formula  symmetry  system  theory  remark  result
anatase TiO2  I41/amd  Mg on Ti's site next to N on O's site, in its lowest form at each charge  r2SCAN  the supercell may bias an open shell's anisotropy; not checked against measurements  slope of the defect formation energy versus biaxial strain in the (001) plane (tensile positive) for charge state 0 -127 meV/%; lowest slope of formation energy vs. tensile strain among defect orientations, uniaxial stress along [100], charge 0 -107 meV/%; maximum ∂E_form/∂ε over orientations, uniaxial tension along [100] with lateral relaxation, charge state 0 5 meV/%
β-Si₃N₄(0001) with 6.0 OH and 6.0 NH per nm², in which Cl has replaced 0.7 OH per nm²  -  cell area 1.50 nm²  r2SCAN+rVV10  the starting surface has a lower form  Ev of the slab's upper half relative to E_vac -6.74 eV; LUMO level of the upper half of the slab relative to vacuum -1.39 eV